{"formula": "*MoOCl₄ → *MoOCl₃ + *Cl on Mo(110) predosed with silicon to 10.7 atoms nm⁻²", "case": "1.12 nm² cell", "xc": "harmonic transition-state theory on RPBE//rev-vdW-DF2", "remark": "may be too fast, as any rise to the separated fragments isn't counted", "log10 of the reaction probability per collision from the gas (300 °C)": 0.0}
{"formula": "reaction Ru(acac)3* → Ru(CH3C(O)CHC(CH2)O)(acac)2* + H* on Ru(0001) precovered with 3.8 NH per nm²", "case": "1.59 nm² cell, acac: acetylacetonate", "xc": "harmonic transition-state theory on rev-vdW-DF2", "remark": "this method missed its lab check on clean surfaces' barriers; any barrier to entering the layer is left out; may be too fast, as any rise to the separated fragments isn't counted", "log10 of the reaction probability per collision from the gas (300 °C, if the layer doesn't block it)": 0.0}
{"formula": "reaction O2* → 2 O* on Ir(111) precovered with 1.9 (MeCp) per nm²", "case": "1.61 nm² cell", "xc": "harmonic transition-state theory on RPBE//rev-vdW-DF2", "remark": "any barrier to entering the layer is left out", "log10 of the reaction probability per collision from the gas (300 °C, if the layer doesn't block it)": 0.0}
{"formula": "the reaction SiH3OC(CH3)(CHC(CH3)(O))* → acac* + SiH3* on Rh(211)", "case": "acac: acetylacetonate", "xc": "harmonic transition-state theory on rev-vdW-DF2", "remark": "this method missed its lab check on barriers; the path may rise further; it probably has a faster way to split; only an estimate, as no saddle converged; further bonds break past the saddle", "log10 of the reaction probability per collision from the gas (300 °C)": 0.0}